Simulation summary

At the revTPSS level, Al2TlCAs (space group #99) (+2% (001) biaxial strain) shows a volume of 20.9 Å^3/atom.
At the PW91 level, ordered W0.75Mo0.25 (space group #12) (atomic ordering with R-3m symmetry) shows a density of states within about 0.4 eV of the Fermi energy of 0.537 states/eV per atom and an energy relative to the ordered P2/m structure of -0.210 meV atom⁻¹.
At the HSEsol level, chromium disulfide (space group #164) shows a calculated energy gap of 0.00 eV.
According to PET-OMat-S (machine-learned potential), ordered Cd0.75Zn0.25S (space group #215) (+1% (001) biaxial strain, out-of-plane dimension fixed) has a lowest Γ-point phonon frequency excluding acoustic modes (imaginary reported as negative) of 57.80 cm-1.